DFT results

aqueous cleavage of the Si-O bond of SiF-O at a corner of the prism Si6O9, on the edge between its two triangles, whose other corners bear H (a cluster model of SiO2) by water, extra explicit H2O: 3, medium: pure water, mechanism: associative / ωB97M-V/C-PCM//B3LYP-D4 (remark: this method missed its lab check) / Gibbs energy barrier at 25 °C (largest rise from the reactants or any minimum reached first): 65.9 kJ/mol / log10 of the Eyring rate per bond in s⁻¹ (25 °C, in pure water): 1.3
titanium nitride (TiN) in Fm-3m, ordered alloy formed by replacing 1 out of every 8 N atoms with Cl, neutral Ti8N7Cl cell of symmetry Fm-3m / DFT (r2SCAN) / mean lattice constant a (of the host's cell): 4.342 Å
O vacancy near the interface of ZrO2/SiO2 on the (001) surface of Si, 0.8 Å into the amorphous SiO2 from interface 3, the second interface of SiO2 with ZrO2, at a site bonded to 1 Si + 2 Zr, Fermi level at the VBM of Si, against O2 molecules / hybrid DFT (HSE06) (remark: one site in one model; not converged with the cell's size; not checked against measurements) / formation energy (charge +2): 5.21 eV
monoclinic hafnium oxide, pair made of magnesium substituting for hafnium and carbon substituting for oxygen, charge -1, spin 1/2, on the O site with 3 Hf at a mean 2.08 Å, about C1 symmetry, nucleus: O with 4 Hf at 2.11 to 2.28 Å, 2.54 Å from the atom with the most spin / hybrid DFT (HSE06) (remark: this charge is never the stable one) / principal ¹⁷O hyperfine value (smallest in size): -11.6 MHz / principal ¹⁷O hyperfine value (middle in size): -11.7 MHz / principal ¹⁷O hyperfine value (largest in size): -25.2 MHz / core-polarization part of the isotropic ¹⁷O hyperfine coupling: 3.14 MHz
(10-10) LaCl3 surface, reaction La* + 3 Cl* + 2 N2H4(g) → La vacancy + LaCl3(N2H4)2(g) at a top La atom (originally bonded to 8 Cl), 1.96 nm² supercell / ωB97M-V//r2SCAN+rVV10 (remark: not checked against measurements) / overall reaction energy per atom removed: 2.80 eV
dissociation of adsorbed MoO2I2 into adsorbed MoO2I and I on CH3-precovered Mo(110) (7.1 CH3 per nm²), supercell area of 1.12 nm² / rev-vdW-DF2 (remark: this method missed its lab check on clean surfaces' barriers; the barrier may be too high, as the path starts above the reactants' lowest state; the saddle has no imaginary mode on a rigid slab; DFT didn't follow the whole path) / activation barrier from the adsorbed reactant: 0.88 eV / energy of the transition state relative to the gas-phase reactant: -2.44 eV / energy of the transition state less that on the clean surface, both relative to the gas: 3.49 eV
beta-gallium oxide in C2/m, phosphorus substituting for oxygen, 3-fold Ga-coordinated O site, mean distance 1.91 Å, total magnetic moment 1 μB for q = +2 and 0 μB for q = +1, metastable configuration for q = +1 / hybrid DFT (HSE06) (remark: one charge is never the lowest (negative U); such values missed their lab check) / relaxation energy (charge +2, from the geometry of charge +1): 1.15 eV / Huang Rhys factor (charge +2, from the geometry of charge +1): 34 / effective phonon energy (charge +2, along the +2/+1 configuration coordinate): 28 meV / relaxation energy (charge +1, from the geometry of charge +2): 1.19 eV / Huang Rhys factor (charge +1, from the geometry of charge +2): 33 / effective phonon energy (charge +1, along the +2/+1 configuration coordinate): 31 meV
non-crystalline In-Ga oxide of metal composition In:Ga = 1:2, O atom (bonded to 1 In and 2 Ga; 2.38 Å from the defect) at an O vacancy (charge 0; the missing O was bonded to 3 Ga; nearest metals Ga at 1.5 Å, In at 2.2 Å, Ga at 2.8 Å, Ga at 2.9 Å and Ga at 3.4 Å) / HSE06 on r2SCAN geometries (remark: such values missed their lab check; a learned potential made the glass) / quadrupole coupling C_Q of ¹⁷O: 5.42 MHz
O vacancy near the SiO2/Si0.5Ge0.5(001) interface, with Si0.5Ge0.5 strained to Si, 2.0 Å into the amorphous SiO2 from interface 1, total charge 0, reaction: Si-Si + H2 → Si-H + H-Si / RPBE (remark: one path at one site in one model; may include a change elsewhere in the stack; not checked against measurements) / forward barrier: 1.90 eV / reverse barrier: 2.10 eV / reaction energy (final less initial state): -0.20 eV
SiI3CH3* → CH3* + SiI3* on Si/Ti-terminated Ti5Si3(0001) / rev-vdW-DF2 (remark: this method missed its lab check; the program warned about an electronic state; it probably has a faster way to split; only an estimate, as no saddle converged; further bonds break past the saddle) / activation barrier from the adsorbed reactant: 0.46 eV / energy of the transition state relative to the gas-phase reactant: -1.36 eV
bare Co(0001), C atom (bonded to 3 H and S) of intact adsorbed MeSO3H, coverage 1.19 per nm² / r2SCAN+rVV10 (remark: at best metastable, as a reacted form is lower) / bond length C-H: 1.09 Å / bond length C-S: 1.76 Å / height above the adsorbate-free surface's top heavy atom: 3.6 Å
4H-silicon carbide in P6_3mc, pair made of gallium substituting for silicon and chlorine substituting for carbon, 4H polytype, charge +1, spin 1/2, on the hexagonal site of C and the hexagonal site of Si, about Cs symmetry, nucleus: Cl with 3 Si at 2.22 to 2.47 Å and 1 Ga at 2.36 Å, part of the defect, 2.47 Å from the atom with the most spin / hybrid DFT (HSE06) (remark: the isotropic part lacks core polarization; in a test radical the isotropic part was over 25% off the all-electron value) / isotropic ³⁵Cl hyperfine coupling a: 65.1 MHz / axial ³⁵Cl hyperfine coupling b (A∥ = a + 2b): 1.82 MHz